Simulation summary

## Y3PtGa3Sn2 in P31m, no. 157, neutral Sn vacancy, 27-atom cell, from the pure elements
HSE06 results
remark: doubtful: it includes the strain energy of another functional's geometry
defect formation energy: 1.23 eV

## TiMo2TaS8 in P-6m2, neutral S-on-Mo antisite, 36-atom cell, from the pure elements
PET-OMat-S (machine-learned potential) results
remark: doubtful: it includes the strain energy of another functional's geometry
defect formation energy: 5.38 eV

## Ti5Si3N in P63/mcm, no. 193, neutral Ti vacancy (17-fold site), 36-atom cell, from the pure elements
PBEsol results
defect formation energy: 4.57 eV

## ZrNiInSe3 in Cmcm, no. 63, neutral Zr vacancy, 36-atom cell, from the pure elements
PBEsol results
defect formation energy: 4.50 eV

## AgAsS in Pnma, no. 62, neutral S vacancy, 48-atom cell, from the pure elements
r2SCAN+D3(BJ) results
defect formation energy: 1.03 eV

## RuNiCuAl3 in P3m1, no. 156, neutral Cu vacancy, 36-atom cell, from the pure elements
PBEsol results
defect formation energy: 0.40 eV

## ordered Ge1.75Si0.25C in P3m1, no. 156, neutral Ge antisite on the C site (site 1 of 4), 36-atom cell, from the pure elements
r2SCAN+SOC results
remark: doubtful: it includes the strain energy of another functional's geometry
defect formation energy: -0.64 eV

## Si6C5Ge in C222, no. 21, neutral C vacancy (site 2 of 3), 72-atom cell, from the pure elements
HSE06 results
remark: doubtful: it includes the strain energy of another functional's geometry
defect formation energy: 2.66 eV

## ordered AuIn0.5Al1.5 in P-4m2, no. 115, neutral Au interstitial, 24-atom cell, from the pure elements
PBEsol results
defect formation energy: 0.71 eV

## MgLaCoAl2 in P4/mmm, no. 123, neutral Al vacancy, 30-atom cell, from the pure elements
revTPSS results
remark: doubtful: it includes the strain energy of another functional's geometry
defect formation energy: 2.96 eV

## Hf2TiTe6 in P-3m1, no. 164, neutral Te vacancy (site 2 of 3), 36-atom cell, from the pure elements
SCAN results
remark: doubtful: it includes the strain energy of another functional's geometry
defect formation energy: 2.30 eV

## ordered W0.5Mo0.5Se0.5Te1.5, neutral W vacancy in a sheet, 36-atom cell, from the pure elements
r2SCAN results
defect formation energy: 3.84 eV

## MgCo in Fd-3m, neutral Mg vacancy, 24-atom cell, Co-rich
r2SCAN results
remark: doubtful: the cells may differ in a second way, such as a distortion that only some of them made, so their differences needn't come from the stated change
defect formation energy: 1.52 eV

## Ga3Al3P5As in P2, no. 3, neutral Ga antisite on the P site (site 1 of 3), 24-atom cell, from the pure elements
r2SCAN results
remark: doubtful
defect formation energy: 2.97 eV

## In7As2Sb5 in P1, no. 1, neutral Sb interstitial, 42-atom cell, from the pure elements
HSE06 results
remark: doubtful: it includes the strain energy of another functional's geometry
defect formation energy: 2.45 eV

## InAl5Sb6 in Pm, neutral In vacancy, 48-atom cell, from the pure elements
LDA results
remark: doubtful: it includes the strain energy of another functional's geometry
defect formation energy: 2.65 eV

## NbW3 in P42/mmc, no. 131, neutral W vacancy (12-fold site), 32-atom cell, Nb-rich
r2SCAN results
defect formation energy: 3.78 eV

## LiCoPO4 in C2/c, neutral O vacancy (3-fold site), 42-atom cell, from the pure elements
PBEsol results
defect formation energy: 4.35 eV

## BeZnSeTe in Pmm2, no. 25, neutral Te vacancy, 32-atom cell, from the pure elements
LDA results
remark: doubtful: it includes the strain energy of another functional's geometry
defect formation energy: 3.11 eV

## Sc3Ru2Pt in P-3m1, no. 164, neutral Sc vacancy (next to 4 Pt and 4 Ru), 36-atom cell, from the pure elements
PBEsol results
defect formation energy: 4.54 eV

## MgNiAu6 in P4/mmm, no. 123, neutral Mg antisite on the Au site (site 1 of 2), 32-atom cell, from the pure elements
GAM results
remark: doubtful: it includes the strain energy of another functional's geometry
defect formation energy: -0.64 eV

## Pb3Cd5S6Te2 in Cm, neutral Cd vacancy (site 4 of 5), 32-atom cell, from the pure elements
optPBE-vdW results
remark: doubtful: it includes the strain energy of another functional's geometry
defect formation energy: 1.52 eV

## TiHf2NbO8 in Cmm2, no. 35, neutral Hf vacancy (site 1 of 2), 24-atom cell, from the pure elements
r2SCAN results
remark: doubtful
defect formation energy: 10.57 eV

## Zr5Sb3Se in P63/mcm, neutral Sb vacancy, 36-atom cell, from the pure elements
OFR2 results
remark: doubtful: it includes the strain energy of another functional's geometry
defect formation energy: 3.17 eV